{"formula": "YCuS2", "sg": "P3m1", "xc": "PET-OMAD-S (machine-learned potential)", "formation energy [eV per atom]": -1.45}
{"formula": "ZrGeO4", "sg": "Cmmm", "xc": "r2SCAN meta-GGA", "formation energy [eV per atom]": -2.71}